First-principles data

* pristine iridium (111) substrate, surface Ir atom (bonded to 9 Ir, and to O of the adsorbate; 0.1 Å above the adsorbate-free surface's top heavy atom) beside intact adsorbed SiMe3(OMe), 0.98 nm⁻² coverage: r2SCAN ΔSCF on r2SCAN+rVV10 geometries (remark: its lab check passed, but had no case like this) Ir 4f7/2 XPS peak position on a Fermi-referenced binding-energy scale calibrated with one measured line 60.52 eV, Ir 4f7/2 CLS relative to the substrate component -0.29 eV, Ir 4f7/2 initial-state shift vs. the substrate line -0.27 eV, relaxation contribution to the Ir 4f7/2 chemical shift with respect to the substrate peak -0.02 eV